antimonselite (diantimony triselenide) / r2SCAN+SOC / valence-band spin splitting 0.00 meV / valence-band spin-splitting constant 0.00 eV Å / conduction-band spin splitting Δc 0.00 meV / coefficient α of the linear-in-k spin splitting in the conduction band 0.00 eV Å
LaPtI (No. 164) / r2SCAN+SOC / valence-band spin splitting 0.00 meV / valence-band spin-splitting constant 0.00 eV Å / conduction-band spin splitting Δc 0.00 meV / coefficient α of the linear-in-k spin splitting in the conduction band 0.00 eV Å